Computed values

Compound, Space group, System, Theory, Remark, ¹⁴N A-tensor eigenvalue of smallest magnitude [MHz], Intermediate-magnitude principal value of the ¹⁴N hyperfine tensor [MHz], ¹⁴N HFC tensor principal value of greatest magnitude [MHz], Core contribution to A_iso(¹⁴N) [MHz]
BN, "F4̄3m, No. 216", "nitrogen–boron divacancy (Va_N–Va_B), charge +2, spin 1, about C3v symmetry, nucleus: N with 3 B at 1.52 to 1.53 Å, with the most spin, mean of 3 alike", HSE06 hybrid DFT, -, 12.2, 12.5, 56.0, -14.4
Si2N2O, Cmc21, "interstitial H next to interstitial H, charge +1, spin 1/2, about C1 symmetry, nucleus: N with 1 H at 1.06 Å and 3 Si at 1.82 to 1.84 Å, 2.55 Å from the atom with the most spin", HSE06 hybrid DFT, this charge is never the stable one, 7.95, 7.97, 18.4, -3.19
β-Si₃N₄, "P6₃/m, No. 176", "substitutional C on the N site paired with substitutional B on the Si site (C_N–B_Si), charge -1, spin 1/2, on the N site with 3 Si at a mean 1.73 Å, about Cs symmetry, nucleus: N with 3 Si at 1.73 to 1.74 Å, 2.86 Å from the atom with the most spin, mean of 2 alike", HSE06 hybrid DFT, -, 3.36, 3.36, 11.9, -2.63
α-quartz SiO2, P3221, "Al on Si's site next to N on O's site, charge +1, spin 1/2, about C1 symmetry, nucleus: N with 1 O at 1.34 Å, 1 Si at 1.82 Å and 1 Al at 1.92 Å, part of the defect and with the most spin", HSE06 hybrid DFT, -, 0.80, -0.81, 106, -35.0
AlN, -, "substitutional C on the N site (C_N), charge 0, spin 1/2, about Cs symmetry, nucleus: N with 4 Al at 1.89 to 1.92 Å, 3.08 Å from the atom with the most spin", HSE06 hybrid DFT, -, 4.23, 4.26, 14.3, -3.19
GaN, -, "H interstitial defect paired with a vacant Ga site (Hᵢ–Va_Ga), charge +1, spin 3/2, about Cs symmetry, nucleus: N with 3 Ga at 1.94 to 1.95 Å, with the most spin, mean of 3 alike", HSE06 hybrid DFT, a state with opposed spins is lower; the ground state is unsure, -2.14, -2.21, 36.5, -13.1
HfO2, Pca21, "N on O's site, charge +2, spin 1/2, on the O site with 3 Hf at a mean 2.10 Å, about C1 symmetry, nucleus: N with 1 O at 1.39 Å and 2 Hf at 2.10 to 2.20 Å, part of the defect and with the most spin", HSE06 hybrid DFT, the electron may be partly the host's own, -8.83, -10.9, 108, -39.3
baddeleyite (ZrO₂), -, "substitutional N on the O site (N_O), charge +2, spin 1/2, on the O site with 3 Zr at a mean 2.09 Å, about C1 symmetry, nucleus: N with 1 O at 1.38 Å and 2 Zr at 2.15 to 2.26 Å, part of the defect and with the most spin", HSE06 hybrid DFT, -, -5.74, -8.63, 112, -39.8
alpha-Al₂O₃, -, "vacant Al site paired with substitutional N on the O site (Va_Al–N_O), charge -3, spin 1/2, about C1 symmetry, nucleus: N with 3 Al at 1.82 to 1.89 Å, part of the defect and with the most spin", HSE06 hybrid DFT, -, -17.0, -17.3, 103, -39.1
4H-SiC, P63mc, "N on C's site next to a vacancy of Si, 4H polytype, charge -1, spin 1, on the hexagonal site of C and the quasi-cubic site of Si, about Cs symmetry, nucleus: N with 3 Si at 1.76 to 1.77 Å, part of the defect, 3.46 Å from the atom with the most spin", HSE06 hybrid DFT, -, -0.92, -0.93, -0.99, 0.00
ZnGaInO₄, "P2/m, No. 10", "vacant O site paired with substitutional N on the O site (Va_O–N_O), Ga and Zn ordered in rows, charge 0, spin 1/2, on the O site with 2 Ga and 2 Zn at a mean 1.99 Å and the O site with 2 Ga and 2 Zn at a mean 2.03 Å, about C1 symmetry, nucleus: N with 2 Ga at 1.86 to 1.92 Å and 2 Zn at 1.98 to 2.00 Å, part of the defect, 3.77 Å from the atom with the most spin", HSE06 hybrid DFT, this charge is never the stable one, 15.8, 15.9, 24.2, -2.45